Simulation summary

When a neutral missing Cd atom (V_Cd) in ZnCdS₂ in No. 26 (at the Cd-rich extreme) is calculated with r2SCAN, the ΔM_tot is 0.0 μ_B.